RPBE predicts that the Σ7 (321)[-111] symmetric tilt grain boundary in fcc Cu (remark: not checked against measurements) has a work of separation, W_sep of 1.94 J/m².